- Ti diffusion along the symmetric tilt grain boundary of hcp Ru with boundary plane (11-21) and tilt axis [1-100]: DFT (PBEsol) (remark: the same calculation in r2SCAN missed its lab check) migration energy of the Ti–vacancy pair on Ru sites along [1-100] 1.55 eV, migration energy of the Ti–vacancy pair on Ru sites along [11-2-6] 1.57 eV